Within r²SCAN+rVV10//rev-vdW-DF2, the reaction Ti(CH3)2Cp2(g) + 11 AlH3(N(CH3)3)(g) → Al3Ti(s) + AlCp(g) + 7 AlH2(CH3)(g) + 11 N(CH3)3(g) + 9/2 H2(g) (remark: this method missed its lab check, putting depositions too far uphill) is found to have an electronic reaction energy of 5.84 eV, a reaction free energy with each gas at 1 bar (200 °C) of -3.12 eV, a reaction free energy with each gas at 1 bar (300 °C) of -4.91 eV and a reaction free energy with each gas at 1 bar (400 °C) of -6.70 eV.
The reaction O-H* + Ga(NMe2)3 → O-Ga(NMe2)2* + HNMe2 (first ligand exchange) on monoclinic HfO2(-111) with hydroxyl coverages of 2.3 OH/nm² (terminal) and 2.3 OH/nm² (bridging) (in-plane supercell area 1.31 nm²) was studied in RPBE//r²SCAN+rVV10 (remark: r2SCAN+rVV10 missed its lab check on barriers; the reference surface relaxed to a lower form; the surface rearranged as it relaxed), where its activation barrier (from the adsorbed state) equals 0.64 eV, its transition-state energy (relative to the separated reactants) equals 0.22 eV, its reverse barrier (from the adsorbed products) equals 1.10 eV and its overall barrier (largest rise from any state to a later one, desorption included) equals 0.64 eV.
The cadmium–cadmium complex (Cd_Ga–Cd_Ga) in GaN (gallium nitride) (spin state with total moment 2 μB for defect charge 0 and 1 μB for defect charge -1) was studied in HSE06 (remark: from an extrapolated curve; such barriers missed their lab check, and real ones can be far lower), where its classical capture barrier from the configuration-coordinate curves (hole capture at charge -1) equals 0.03 eV and its Marcus capture barrier (hole capture at charge -1) equals 0.01 eV.
gaseous Ni(OH)(dmamp) (name: (1-dimethylamino-2-methyl-2-propoxo)(hydroxo)nickel) was studied in G0W0@ωB97X-D3(BJ)//ωB97X-D3(BJ) (remark: not checked against measurements), where its binding energy of occupied level 19 (counted from the highest, with levels of like energy grouped) equals 12.9 eV, its binding energy of occupied level 20 (counted from the highest, with levels of like energy grouped) equals 12.9 eV, its binding energy of occupied level 21 (counted from the highest, with levels of like energy grouped) equals 13.0 eV, its binding energy of occupied level 22 (counted from the highest, with levels of like energy grouped) equals 13.3 eV, its binding energy of occupied level 23 (counted from the highest, with levels of like energy grouped) equals 13.4 eV and its binding energy of occupied level 24 (counted from the highest, with levels of like energy grouped) equals 13.5 eV.
the gas-phase protolysis SiH2(CH3)(N(CH3)2) + H2 → SiH3N(CH3)2 + CH4 was studied in ωB97M-V//ωB97X-D3(BJ), where its Eckart tunneling factor at the highest transition state (100 °C) equals 9.7, its Eckart tunneling factor at the highest transition state (200 °C) equals 3.1, its Eckart tunneling factor at the highest transition state (300 °C) equals 2 and its Eckart tunneling factor at the highest transition state (400 °C) equals 1.6.
the reaction TiCpCl3* → TiCl3* + (Cp)* on Si-terminated C54-TiSi2(111) precovered with 13.9 H per nm² (slab cell with a surface area of 1.36 nm²) was studied in harmonic transition-state theory on r²SCAN+rVV10//rev-vdW-DF2 (remark: the same calculation in rev-vdW-DF2 missed its lab check on clean surfaces' barriers; the surface itself rearranges; may include a further rebuilding of the surface; the path may rise further; a lower path may have been missed; only an estimate, as no saddle converged; may be too fast, as any rise to the separated fragments isn't counted), where its log10 of the forward rate constant in s⁻¹ (200 °C) equals -9.9, its log10 of the forward rate constant in s⁻¹ (300 °C) equals -6.2, its log10 of the forward rate constant in s⁻¹ (400 °C) equals -3.5 and its log10 of the reaction probability per collision from the gas (300 °C, if the layer doesn't block it) equals -18.6.
Within PBEsol ΔSCF on r²SCAN geometries, interstitial Ag in zinc-blende GaAs (space group F-43m) (charge +1, atom: Ga with 4 As at 2.40 to 2.54 Å and 1 Ag at 2.62 Å, 2.6 Å from the defect) (remark: such values missed their lab check, which had only other elements; one k-point can split like atoms by about 0.3 eV) is found to have a core-level Ga 2p binding-energy shift (relative to the perfect crystal) of 0.37 eV.
Within PW6B95-D3(BJ)//ωB97X-D3(BJ), the pre-reaction complex of the gas-phase protolysis InFI2 + HI → InI3 + HF (2S+1 = 1) (remark: not checked against measurements) is found to have an enthalpy at 298 K relative to the separated reactants of -31.5 kJ/mol.
N on Si's site near the interface of SiO2 on Si(001) (2.9 Å into the Si from interface 2, at a site bonded to 4 Si) was studied in HSE06 (remark: one site in one model), where its net spin moment (charge state 0) equals 1 μB, its length of the N atom's shortest bond, to Si (charge state 0) equals 1.822 Å, its intrinsic atomic orbital (IAO) charge of the N atom (charge state 0) equals -0.96 e and its largest Hirshfeld spin of one atom, on Si (charge state 0) equals 0.50 μB.
Within LAK on r²SCAN geometries, an In atom (bonded to 5 O; to 6 O without the defect; 2.47 Å from the defect) at an O vacancy (charge +2; the missing O was bonded to 3 In and 1 Ga; nearest metals In at 2.2 Å, In at 2.3 Å, In at 2.5 Å, Ga at 2.6 Å and Ga at 3.1 Å) in amorphous indium gallium zinc oxide with an atomic ratio of In:Ga:Zn = 2:1:3 (remark: such values missed their lab check, which had only other elements; a learned potential made the glass) is found to have a quadrupole coupling C_Q of ¹¹⁵In of 119 MHz.
the silicon vacancy on the (110)-oriented surface of C11b-structured MoSi2 with both Mo and Si in the terminating layer (bulk-truncated surface) was studied in r2SCAN (remark: this method missed its lab check on pure metals' adatoms; this ideal face wouldn't be stable in equilibrium; may not be converged with the cell's size), where its activation energy of diffusion, formation plus migration (along [-110], stoichiometric crystal at 300 °C) equals 1.76 eV and its activation energy of diffusion, formation plus migration (across [-110], stoichiometric crystal at 300 °C) equals 1.84 eV.
Within r²SCAN on HSE06 geometries, vanadium (V, which isn't a vacancy) on Si's site next to interstitial H in 4H-SiC (space group P63mc) (4H polytype, charge -1, spin 1/2, on the hexagonal site of Si, about Cs symmetry, nucleus: H with 1 V at 1.66 Å and 2 Si at 1.86 to 1.91 Å, part of the defect, 1.66 Å from the atom with the most spin) is found to have an isotropic ¹H hyperfine coupling a of -23.2 MHz, an axial ¹H hyperfine coupling b (A∥ = a + 2b) of 15.9 MHz and a net spin on the atom (in its Voronoi cell) of 0.025 electrons.
Within r2SCAN, interstitial-type H defect near the boundary of non-crystalline La2O3 on non-crystalline SiO2 (4.0 Å from interface 1 inside amorphous La2O3, coordinated by 1 La + 1 O in the +1 charge state and by 3 La in the -1 state, Fermi level at the a-La2O3 valence-band maximum, isolated H2 molecule as reference) (remark: one site in one model; not checked against measurements) is found to have a formation energy (charge +1) of -2.60 eV.
Within PBEsol, Zn_6/O-TiN(111) (full O layer on the next N sites) (most stable configuration found, no reaction with the surface) (remark: the same calculation in r2SCAN+rVV10 missed its lab check; a larger cell may hold a lower, longer shape; an idealized termination) is found to have a binding energy per atom against isolated adatoms (positive if bound) of 0.81 eV, an energy to detach one atom as an isolated adatom of 0.98 eV, an energy per atom relative to the bulk metal of 0.71 eV, a binding energy per atom against free atoms (positive if bound) of 0.87 eV, an energy to split into adsorbed clusters of 4 and 2 atoms of 0.57 eV and an energy to split into adsorbed clusters of 3 and 3 atoms of 0.33 eV.
Within ωB97X-D3(BJ), the gas-phase protolysis Pt(CH3)2(CO)2 + CH3CH2OH → Pt(CH3CH2O)(CH3)(CO)2 + CH4 is found to have an activation entropy at 298 K and 1 bar (from separated reactants, singlet path) of -178.9 J/(mol K) and a zero-point contribution to the activation enthalpy (from separated reactants, singlet path) of -9.9 kJ/mol.
the reaction Al(C2H5)(Cp)* → Al(C2H5)* + (Cp)* on Al/Ru-terminated RuAl(110) was studied in r²SCAN+rVV10//rev-vdW-DF2 (remark: this method puts whole depositions too far uphill; an adsorbate's ring lies on the surface, and has nearly left its metal; the slab's lower magnetic state isn't used), where its reaction energy (each species adsorbed separately) equals -0.46 eV.
Within harmonic transition-state theory on r²SCAN+rVV10//rev-vdW-DF2, the reaction Ir(EtCp)(CO)2* + O* → Ir(CO)2* + cyclo[C(CH2CH3)(O)CHCHCHCH]* on Ir(111) (remark: the same calculation in rev-vdW-DF2 missed its lab check on barriers; an adsorbate's ring lies on the surface, and has nearly left its metal; the saddle is only one stage's, and another may be higher; a lower path, on which other bonds change too, may exist; a much lower path may exist; DFT didn't follow the whole path) is found to have a log10 of the forward rate constant in s⁻¹ (200 °C, per site at unit coverages) of -2.6, a log10 of the forward rate constant in s⁻¹ (300 °C, per site at unit coverages) of 0.1 and a log10 of the forward rate constant in s⁻¹ (400 °C, per site at unit coverages) of 2.1.
Within r²SCAN ΔSCF on HSE06 geometries, a Ga atom (bonded to 3 O at 1.87 to 1.96 Å and 1 Zn at 2.45 Å; 1.5 Å from the defect's centre; 0.5 Å into the amorphous InGaZnO4 from the interface) at an O vacancy (charge 0; 0.2 Å into the amorphous InGaZnO4 from the interface) in a stack of amorphous InGaZnO4 with an amorphous Al2O3 overlayer (remark: atoms' shifts narrowly missed their lab check; one small model of the interface) is found to have a core-level Ga 2p binding-energy shift (relative to the mean line inside the amorphous InGaZnO4 without the defect) of -0.87 eV.
The O atom (of those within 4 Å) whose 1s level changes most at an O vacancy (charge 0) in amorphous indium gallium zinc oxide with an atomic ratio of In:Ga:Zn = 10:1:1 was studied in r²SCAN with half a core hole (remark: such values missed their lab check; a learned potential made the glass; some sites may ionize in a larger cell; some sites aren't minima in HSE06; some sites include a lasting rearrangement of the glass), where its onset of the O K-edge absorption (where the cross-section reaches 0.25 Mb, with 1 eV broadening, calibrated to ZnO's measured peak, mean over 26 sites) equals 531.07 eV, its onset of the O K-edge absorption (where the cross-section reaches 0.25 Mb, with 1 eV broadening, calibrated to ZnO's measured peak, lowest of 26 sites) equals 530.51 eV, its onset of the O K-edge absorption (where the cross-section reaches 0.25 Mb, with 1 eV broadening, calibrated to ZnO's measured peak, highest of 26 sites) equals 532.28 eV, its scatter (1σ) of the onset of the O K-edge absorption (over 26 sites) equals 0.39 eV, its onset of the O K-edge absorption (where the cross-section reaches 0.25 Mb, with 1 eV broadening, calibrated to ZnO's measured peak, mean over the 4 sites where it's bonded to 2 In and 1 Ga) equals 531.32 eV and its onset of the O K-edge absorption (where the cross-section reaches 0.25 Mb, with 1 eV broadening, calibrated to ZnO's measured peak, mean over the 6 sites where it's bonded to 3 In) equals 530.82 eV.
Within LAK on r²SCAN geometries, an O atom (bonded to 4 In at 2.09 to 2.27 Å) (the lower in coupling of 2 such) in amorphous In2O3 (pristine structure from quench run 7) (remark: such values missed their lab check; a learned potential made the glass) is found to have a quadrupole coupling C_Q of ¹⁷O of -1.73 MHz.
the gas-phase dissociative electron attachment e⁻ + Ru(allyl)(CO)2 → Ru(allyl)(CO)⁻ + CO was studied in CCSD(T)//ωB97X-D3(BJ) (remark: not checked against measurements; a ground state's spin is unsure), where its thermochemical threshold energy at 0 K equals 0.75 eV.
Within optB86b-vdW on r²SCAN geometries, Mg on W's site in W2C (space group P-31m) (remark: not checked against measurements) is found to have a solution energy (against bulk Mg and bulk W) of 0.19 eV.
A rhenium-for-indium substitution (Re_In) in InN (indium nitride) was studied in DD-RSH-CAM (remark: a further charge may be stable; this method missed its lab check), where its highest stable charge equals 4 e and its lowest stable charge equals 0.00 e.
cubic SrTiO3 (Pm-3m) doped with Nb on 12.5% of the Ti sites (2.1×10²¹ cm⁻³) (periodic dopants in the neutral charge state, lattice vectors of the r2SCAN-relaxed undoped host, spin-orbit effects omitted) was studied in HSE06 on r²SCAN geometries (remark: not checked against measurements; forms that distort the whole host were lower; unreliable, as the coarse k-mesh may polarize the carriers falsely), where its magnetic moment per dopant equals 0.29 μB, its magnetic moment on Nb equals 0.00 μB and its magnetic moment on Nb's neighbors equals -0.01 μB.